DFT results

With HSE06, we obtain for In2Al4AsP3Sb2 (space group No. 5) a theoretical energy gap of 1.2 eV.
Calculations on CuPt-ordered GaAlAs2 (space group R3m) (at 1.5 GPa) with DD-RSH-CAM yield a theoretical energy gap of 1.9 eV.